Calculated properties

crystal & space group & system & functional & remark & result \\
\hline
cubic BN & - & interstitial B (B$_{\mathrm{i}}$), spin state with total moment 0 μB for defect charge +1 and 1 μB for defect charge 0, metastable form of the defect at charge 0 & DFT (r2SCAN) & other motions may carry the capture; such barriers missed their lab check, and real ones can be far lower & Marcus barrier for conduction-band electron capture by the +1 charge state 0.10 eV \\
non-crystalline In–Ga–Zn oxide with [In]:[Ga]:[Zn] = 3:1:2 & - & O atom (neighbours Zn at 2.01 Å (which has 4 O), In at 2.09 Å (5 O), In at 2.14 Å (6 O)), no defects, quench #7, broadening = 1 eV, energy calibrated to expt. ZnO peak & r²SCAN with a full core hole & not checked against measurements; a learned potential made the glass & O K-edge absorption cross section at the 1st of 3 peaks 1.00 Mb; X-ray absorption cross-section σ at the 2nd of 3 O K-edge peaks 0.84 Mb; O K-edge XANES intensity at the top of peak 3 of 3 (as a cross section) 0.47 Mb \\
migration of the O atom deeper into NbSi$_2$ at its Si-terminated (10$\bar{1}$2) surface & - & weakest-bound atom of a 9.8 atoms/nm² O adlayer (10 per supercell), from its preferred adsorption site to its preferred subsurface site in the top 2.15 Å, others still adsorbed & r²SCAN+rVV10 + harmonic transition-state theory on rescaled rev-vdW-DF2 geometries and vibrations & not checked against measurements; the layer reconstructs the surface, and other reconstructions may be lower; metastable, as a structure with one of the layer's atoms under the surface lies lower; the saddle leads to a state with another adatom moved & lg(k/s⁻¹) at 200 °C -11.5; lg(k/s⁻¹) at 300 °C -7.2; lg(k/s⁻¹) at 400 °C -4.2 \\
Ru replacing Cu at the coincident-site interface formed by Al-terminated θ-CuAl$_2$(001) and Ta-terminated WC-type TaN(0001) & - & one solute per 1.08 nm² of interface, lattice-matched at 3:15 surface cells with a 15° twist, mismatch strain of 0.1% and -3.7% taken up by TaN & DFT (PBEsol) & not checked against measurements; an idealized interface, with no sites tried inside the TaN & solute binding energy at the most stable site relative to a substitutional site in bulk CuAl$_2$, negative if bound -0.53 eV \\
non-crystalline In–Ga–Zn oxide with [In]:[Ga]:[Zn] = 5:1:3 & - & O atom (bonded to 4 In; 3.62 Å from the defect) at interstitial H (charge +1; as a hydroxyl; nearest metals Zn at 2.6 Å, In at 2.6 Å, In at 2.7 Å, In at 2.7 Å and In at 2.8 Å) & HSE06 on r²SCAN geometries & such values missed their lab check; a learned potential made the glass & NQCC C_Q for ¹⁷O 3.81 MHz \\
AlSb & - & Fe in an interstitial position (Fe$_{\mathrm{i}}$), neutral defect with 2 unpaired electrons, concentration 1 × 10²⁰ cm⁻³ & PBEsol (partly with r²SCAN force constants) + T-matrix and Boltzmann transport & the same calculation in r2SCAN missed its lab check; leaves out scattering by the defect's spin or reorientation & average phonon-defect scattering rate at 0.5 THz 0.077 ns⁻¹; average phonon-defect scattering rate at 1 THz 2.0 ns⁻¹; average phonon-defect scattering rate at 1.5 THz 33 ns⁻¹; average phonon-defect scattering rate at 2 THz 34 ns⁻¹; average phonon-defect scattering rate at 3 THz 65 ns⁻¹ \\
first intermediate in the aqueous cleavage of the Si-O bond of Si(OH)3-OH by H3PO4 & - & 1 further explicit water, etchant at 1 mol/L, associative path; at this point: adduct & B3LYP-D4/C-PCM & - & Si–O(leaving group) distance 1.718 Å \\
inward diffusion of Si at the Al-terminated γ-TiAl(110) surface & - & indices of the four-atom cell, 1.5 Si atoms/nm², from its most stable site on the surface to that up to 2.15 Å deep & r²SCAN+rVV10 + harmonic transition-state theory on rescaled rev-vdW-DF2 geometries and vibrations & not checked against measurements; the slab may have a lower magnetic state; metastable, as a structure with a displaced host atom lies lower; a whole plane shifted sideways, so it may depend on the slab's size; a lower route may have been missed; rough, as the saddle is mainly a motion of other atoms; the saddle leads to a state with a displaced host atom & lg(k/s⁻¹) at 200 °C -10.8; lg(k/s⁻¹) at 300 °C -6.9; lg(k/s⁻¹) at 400 °C -4.1 \\
monoclinic HfO$_2$ & - & Nb–Y complex (Nb$_{\mathrm{Hf}}$–Y$_{\mathrm{Hf}}$), charge state 0 & DFT (r2SCAN) & such values missed their lab check & initial-state O 1s core-level binding energy shift relative to the pristine crystal for an atom 4.2 Å from the defect center -0.15 eV \\
gaseous SiH3(NMe2) & - & name: (dimethylamino)silane & G0W0@ωB97X-D3(BJ)//ωB97X-D3(BJ) & - & electron binding energy of occupied level 1, numbered downward from the highest with degenerate levels taken together 8.9 eV; electron binding energy of occupied level 2, numbered downward from the highest with degenerate levels taken together 12.4 eV; electron binding energy of occupied level 3, numbered downward from the highest with degenerate levels taken together 12.7 eV; electron binding energy of occupied level 4, numbered downward from the highest with degenerate levels taken together 13.4 eV; electron binding energy of occupied level 5, numbered downward from the highest with degenerate levels taken together 14.1 eV; electron binding energy of occupied level 6, numbered downward from the highest with degenerate levels taken together 15.6 eV \\
ferroelectric orthorhombic HfO$_2$ (space group Pca21) with 3.12% of the anion sites occupied by Se & - & fully relaxed Hf$_{32}$O$_{62}$Se$_2$ supercell & r²SCAN+rVV10 & - & effective coordination number of Hf 6.6; average bond distance of Hf to its bonded neighbors 2.139 Å; effective coordination number of O 3.4; average bond distance of O to its bonded neighbors 2.136 Å; effective coordination number of Se 3.8; average bond distance of Se to its bonded neighbors 2.577 Å \\
zinc-blende GaSb & F-43m & vacancy of Ga next to a vacancy of Sb, in its lowest form at each charge & DD-r²SCAN & not checked against measurements & trap level E$_t$ − E$_v$ (0/2-) 0.32 eV; pressure coefficient of ε(0/-2) − E$_V$ -111 meV/GPa; pressure dependence of the (0/-2) level depth below E$_C$, d(E$_C$ − E$_T$)/dP 256 meV/GPa \\